Computed values

Q: What does r2SCAN+rVV10 with HSE06 band edges give for a gold interstitial (Au_i) in ordered GeSe0.75S0.25 [P-1, #2] (ordered alloy, under the most favorable growth conditions for the defect, Δμ_Au = 0 eV relative to the elemental phase) (remark: a lower state may be missing; not checked against measurements)?
A: The formation energy with Fermi level at valence band top (charge +3) is 0.95 eV, the formation energy with Fermi level at valence band top (charge +1) is 0.62 eV and the formation energy with Fermi level in mid gap is 1.35 eV.

Task: estimate the HSE06 result for a manganese interstitial (Mn_i) in tungsten trioxide [P21/c, #14] (Δμi = 0 for all elements, relative to the elemental phases) (remark: a lower state may be missing; an unsure finite-size correction; a hybrid suits this metal reservoir poorly; not checked against measurements).
Answer: formation energy with Fermi level at valence band top (charge +7) -12.50 eV

Q: What does HSE06 give for Cr on Zr's site in PbZrO3 [Pbam] (with the pure elements as reservoirs) (remark: a hybrid suits this metal reservoir poorly; not checked against measurements)?
A: The formation energy with Fermi level at valence band top (charge -2) is 9.93 eV and the formation energy with Fermi level at valence band top (charge -4) is 17.32 eV.

Task: estimate the r2SCAN with HSE06 band edges result for a ruthenium interstitial (Ru_i) in zircon (ZrSiO4) (best-case growth conditions for incorporation, μ_Ru = 0 eV with the elemental standard state as zero) (remark: a lower state may be missing; not checked against measurements).
Answer: formation energy with Fermi level at valence band top (charge +2) -1.62 eV, formation energy with Fermi level at valence band top (charge +1) 2.34 eV, formation energy with Fermi level at valence band top (charge 0) 6.41 eV, formation energy with Fermi level at valence band top (charge -1) 11.51 eV, formation energy with Fermi level at valence band top (charge -2) 16.29 eV and formation energy with Fermi level at valence band top (charge -3) 22.84 eV

Q: What does r2SCAN with HSE06 band edges give for an iron atom occupying a magnesium lattice site (FeMg) in ordered Mg0.5Zn0.5O [Pmc21, #26] (atomically ordered alloy, growth limit most favourable to defect formation, iron and magnesium chemical potentials of 0 and -3.06 eV, respectively, measured from the elements) (remark: the host itself is unstable; the chemical potentials are unsure; not checked against measurements)?
A: The formation energy with Fermi level at valence band top (charge +1) is -2.92 eV, the formation energy with Fermi level at valence band top (charge 0) is 0.38 eV and the formation energy with Fermi level in mid gap is -0.99 eV.

Q: What does r2SCAN with HSE06 band edges + a polaron self-interaction correction give for a germanium atom occupying a sulfur lattice site (GeS) in zinc-blende ZnS [F-43m, #216] (best-case growth conditions for incorporation, μ_Ge = 0 eV and μ_S = -1.97 eV with the elemental standard states as zero) (remark: not checked against measurements)?
A: The formation energy with Fermi level at valence band top (charge -1) is 4.53 eV.

Q: What does r2SCAN with HSE06 band edges give for a platinum interstitial (Pt_i) in ordered Ga0.125Al0.875N [Cm, #8] (ordered alloy, under the most favorable growth conditions for the defect, Δμ_Pt = -1.36 eV relative to the elemental phase) (remark: a lower state may be missing; not converged with the cell's size; not checked against measurements)?
A: The formation energy with Fermi level at valence band top (charge 0) is 9.09 eV and the formation energy with Fermi level in mid gap is 9.09 eV.

Q: What does r2SCAN with HSE06 band edges give for Pb on In's site in InAl3P4 [P-43m] (an ordered alloy, in the growth that favours it most, with chemical potentials relative to the elements of -0.04 eV for Pb and -0.7 eV for In) (remark: not checked against measurements)?
A: The formation energy with Fermi level at valence band top (charge +1) is -0.43 eV, the formation energy with Fermi level at valence band top (charge -1) is 3.54 eV and the formation energy with Fermi level in mid gap is 0.77 eV.

Task: estimate the r2SCAN with HSE06 band edges result for a phosphorus interstitial (P_i) in rhombohedral barium titanate [R3m, #160] (best-case growth conditions for incorporation, μ_P = -0.31 eV with the elemental standard state as zero) (remark: a lower state may be missing; not checked against measurements).
Answer: formation energy with Fermi level at valence band top (charge +4) -5.15 eV, formation energy with Fermi level at valence band top (charge +3) -4.46 eV and formation energy with Fermi level in mid gap 1.47 eV

Task: estimate the r2SCAN with HSE06 band edges result for a cerium atom occupying a boron lattice site (CeB) in Al7BN8 [Cm, #8] (atomically ordered alloy, growth limit most favourable to defect formation, cerium and boron chemical potentials of -1.63 and -0.94 eV, respectively, measured from the elements) (remark: the host itself is unstable; the chemical potentials are unsure; not converged with the cell's size; not checked against measurements).
Answer: formation energy with Fermi level at valence band top (charge +1) -2.62 eV, formation energy with Fermi level at valence band top (charge 0) -0.03 eV, formation energy with Fermi level at valence band top (charge -1) 4.97 eV, formation energy with Fermi level at valence band top (charge -3) 15.49 eV and formation energy with Fermi level in mid gap -0.07 eV

Q: What does r2SCAN+rVV10 with HSE06 band edges give for a phosphorus atom occupying an antimony lattice site (PSb) in BiSbTe3 [P2/m, #10] (atomically ordered alloy, growth limit most favourable to defect formation, phosphorus and antimony chemical potentials of 0 and -0.33 eV, respectively, measured from the elements) (remark: an unsure finite-size correction; not checked against measurements)?
A: The formation energy with Fermi level at valence band top (charge 0) is 0.67 eV and the formation energy with Fermi level in mid gap is 0.67 eV.

Task: estimate the r2SCAN with HSE06 band edges result for a sodium atom occupying an aluminum lattice site (NaAl) in ordered In0.25Al0.75As [P-43m, #215] (atomically ordered alloy, growth limit most favourable to defect formation, sodium and aluminum chemical potentials of -0.92 and -1.14 eV, respectively, measured from the elements) (remark: not checked against measurements).
Answer: formation energy with Fermi level at valence band top (charge +3) 3.12 eV, formation energy with Fermi level at valence band top (charge 0) 2.53 eV, formation energy with Fermi level at valence band top (charge -2) 3.95 eV and formation energy with Fermi level in mid gap 1.80 eV

Task: estimate the r2SCAN with HSE06 band edges result for Rh on Y's site in YAl3N4 [Cm] (an ordered alloy, in the growth that favours it most, with chemical potentials relative to the elements of -0.1 eV for Rh and -2.89 eV for Y) (remark: the host itself is unstable; the chemical potentials are unsure; the defect may not keep this charge in a larger cell; an unsure finite-size correction; not checked against measurements).
Answer: formation energy with Fermi level at valence band top (charge -4) 16.39 eV

Task: estimate the r2SCAN with HSE06 band edges result for a lithium atom occupying a zinc lattice site (LiZn) in ordered Mg0.125Zn0.875Se [F-43m, #216] (ordered alloy, 4-fold Se-coordinated 4b site, mean host bond length 2.47 Å, optimal growth conditions for incorporation on this site, μ(Li) = -2.13 eV and μ(Zn) = -1.67 eV with respect to the elements) (remark: not checked against measurements).
Answer: formation energy with Fermi level at valence band top (charge +1) 1.23 eV, formation energy with Fermi level at valence band top (charge -1) 1.28 eV and formation energy with Fermi level in mid gap 0.04 eV

Task: estimate the r2SCAN with HSE06 band edges result for an oxygen interstitial (O_i) in ordered ZnSe0.25S0.75 [P-43m, #215] (ordered alloy, under the most favorable growth conditions for the defect, Δμ_O = -1.85 eV relative to the elemental phase) (remark: a lower state may be missing; not checked against measurements).
Answer: formation energy with Fermi level at valence band top (charge +2) 1.68 eV, formation energy with Fermi level at valence band top (charge +1) 1.58 eV, formation energy with Fermi level at valence band top (charge 0) 1.97 eV, formation energy with Fermi level at valence band top (charge -2) 5.54 eV and formation energy with Fermi level in mid gap 1.97 eV

Q: What does r2SCAN with HSE06 band edges give for a selenium atom occupying an oxygen lattice site (SeO) in ferroelectric lithium niobate (best-case growth conditions for incorporation, μ_Se = -0.1 eV and μ_O = -3.02 eV with the elemental standard states as zero) (remark: not checked against measurements)?
A: The formation energy with Fermi level at valence band top (charge +4) is -7.81 eV, the formation energy with Fermi level at valence band top (charge +3) is -4.92 eV, the formation energy with Fermi level at valence band top (charge +2) is -3.09 eV, the formation energy with Fermi level at valence band top (charge +1) is -0.04 eV, the formation energy with Fermi level at valence band top (charge 0) is 2.62 eV and the formation energy with Fermi level in mid gap is 1.94 eV.

Task: estimate the r2SCAN with HSE06 band edges result for a niobium atom occupying a zinc lattice site (NbZn) in sphalerite zinc selenide (best-case growth conditions for incorporation, μ_Nb = -0.35 eV and μ_Zn = -0.17 eV with the elemental standard states as zero) (remark: not checked against measurements).
Answer: formation energy with Fermi level at valence band top (charge +2) -0.03 eV, formation energy with Fermi level at valence band top (charge +1) 0.46 eV, formation energy with Fermi level at valence band top (charge 0) 2.68 eV and formation energy with Fermi level in mid gap 1.67 eV

Q: What does r2SCAN+rVV10 with HSE06 band edges give for interstitial Au in Bi3SbTe6 [R-3m] (an ordered alloy, with chemical potentials relative to the elements of 0 eV for Au) (remark: a lower state may be missing; not checked against measurements)?
A: The formation energy with Fermi level at valence band top (charge +1) is 0.51 eV, the formation energy with Fermi level at valence band top (charge -1) is 1.86 eV and the formation energy with Fermi level in mid gap is 0.86 eV.

Q: What does r2SCAN with HSE06 band edges give for a tellurium atom occupying a phosphorus lattice site (TeP) in zinc-blende aluminum phosphide (best-case growth conditions for incorporation, μ_Te = -0.95 eV and μ_P = -1.49 eV with the elemental standard states as zero) (remark: not checked against measurements)?
A: The formation energy with Fermi level at valence band top (charge +1) is -1.09 eV and the formation energy with Fermi level in mid gap is 0.05 eV.

Q: What does r2SCAN with HSE06 band edges give for an oxygen atom occupying a phosphorus lattice site (OP) in ordered Ga0.75Al0.25P [P-43m, #215] (atomically ordered alloy, growth limit most favourable to defect formation, oxygen and phosphorus chemical potentials of -5.22 and -1.05 eV, respectively, measured from the elements) (remark: not checked against measurements)?
A: The formation energy with Fermi level at valence band top (charge +1) is 2.18 eV and the formation energy with Fermi level at valence band top (charge -1) is 5.11 eV.

Task: estimate the r2SCAN+rVV10 with HSE06 band edges result for a gold atom occupying a molybdenum lattice site (AuMo) in 2H-molybdenum diselenide (best-case growth conditions for incorporation, μ_Au = -0.18 eV and μ_Mo = -2.27 eV with the elemental standard states as zero) (remark: not checked against measurements).
Answer: formation energy with Fermi level at valence band top (charge +1) 3.27 eV, formation energy with Fermi level at valence band top (charge 0) 3.52 eV, formation energy with Fermi level at valence band top (charge -1) 4.25 eV and formation energy with Fermi level in mid gap 3.52 eV

Q: What does r2SCAN+rVV10 with HSE06 band edges give for interstitial Pt in 1T-HfS2 [P-3m1] (in the growth that favours it most, with chemical potentials relative to the elements of -0.26 eV for Pt) (remark: a lower state may be missing; not checked against measurements)?
A: The formation energy with Fermi level at valence band top (charge +2) is -0.23 eV, the formation energy with Fermi level at valence band top (charge +1) is 0.58 eV, the formation energy with Fermi level at valence band top (charge 0) is 1.08 eV and the formation energy with Fermi level in mid gap is 1.08 eV.

Q: What does r2SCAN with HSE06 band edges give for an erbium atom occupying a magnesium lattice site (ErMg) in ordered Mg0.25Zn0.75Se [P-43m, #215] (atomically ordered alloy, growth limit most favourable to defect formation, erbium and magnesium chemical potentials of -2.82 and -1.24 eV, respectively, measured from the elements) (remark: the guest's 4f shell is frozen; not checked against measurements)?
A: The formation energy with Fermi level at valence band top (charge +1) is -0.56 eV, the formation energy with Fermi level at valence band top (charge -1) is 5.16 eV and the formation energy with Fermi level in mid gap is 0.76 eV.

Task: estimate the r2SCAN with HSE06 band edges result for C on Al's site in α-AlF3 [R-3c] (in the growth that favours it most, with chemical potentials relative to the elements of 0 eV for C and -7.98 eV for Al) (remark: an unsure finite-size correction; not checked against measurements).
Answer: formation energy with Fermi level at valence band top (charge -4) 39.95 eV and formation energy with Fermi level at valence band top (charge -5) 50.66 eV

Q: What does r2SCAN with HSE06 band edges give for a silver interstitial (Ag_i) in cubic scandium oxide (best-case growth conditions for incorporation, μ_Ag = 0 eV with the elemental standard state as zero) (remark: a lower state may be missing; an unsure finite-size correction; not checked against measurements)?
A: The formation energy with Fermi level at valence band top (charge +3) is -0.35 eV.

Task: estimate the r2SCAN with HSE06 band edges result for Mn on Si's site in Si2CN4 [Aea2] (with chemical potentials relative to the elements of -1.38 eV for Mn and -2.98 eV for Si) (remark: the host itself is unstable; the chemical potentials are unsure; the defect may not keep this charge in a larger cell; not checked against measurements).
Answer: formation energy with Fermi level at valence band top (charge +2) 1.47 eV

Q: What does r2SCAN with HSE06 band edges give for a cobalt interstitial (Co_i) in B-niobium pentoxide (best-case growth conditions for incorporation, μ_Co = 0 eV with the elemental standard state as zero) (remark: a lower state may be missing; not converged with the cell's size; an unsure finite-size correction; not checked against measurements)?
A: The formation energy with Fermi level at valence band top (charge +6) is -9.94 eV.

Task: estimate the HSE06 result for a tantalum interstitial (Ta_i) in ordered In0.5Al0.5P [P-4m2, #115] (Δμi = 0 for all elements, relative to the elemental phases) (remark: a lower state may be missing; a hybrid suits this metal reservoir poorly; not checked against measurements).
Answer: formation energy with Fermi level at valence band top (charge -1) 6.63 eV

Q: What does r2SCAN+rVV10 with HSE06 band edges give for a nitrogen interstitial (N_i) in orthorhombic antimony selenide (best-case growth conditions for incorporation, μ_N = -1.03 eV with the elemental standard state as zero) (remark: a lower state may be missing; not checked against measurements)?
A: The formation energy with Fermi level at valence band top (charge -3) is 5.68 eV and the formation energy with Fermi level in mid gap is 2.96 eV.

Q: What does r2SCAN+rVV10 with HSE06 band edges give for a nitrogen atom occupying a selenium lattice site (NSe) in clausthalite (lead selenide) (best-case growth conditions for incorporation, μ_N = -1.03 eV and μ_Se = -1.33 eV with the elemental standard states as zero) (remark: not checked against measurements)?
A: The formation energy with Fermi level at valence band top (charge -1) is 3.50 eV and the formation energy with Fermi level in mid gap is 3.14 eV.

Q: What does r2SCAN+rVV10 with HSE06 band edges give for a ruthenium atom occupying a magnesium lattice site (RuMg) in ordered Mg0.5Zn0.5Se [P-4m2, #115] (atomically ordered alloy, growth limit most favourable to defect formation, ruthenium and magnesium chemical potentials of 0 and -2.12 eV, respectively, measured from the elements) (remark: an unsure finite-size correction; not checked against measurements)?
A: The formation energy with Fermi level at valence band top (charge +3) is 0.96 eV.

Q: What does HSE06 give for Ca on Al's site in luzonite Ga3AlAs4 [P-43m] (an ordered alloy, with the pure elements as reservoirs) (remark: not converged with the cell's size; not checked against measurements)?
A: The formation energy with Fermi level at valence band top (charge 0) is 1.53 eV.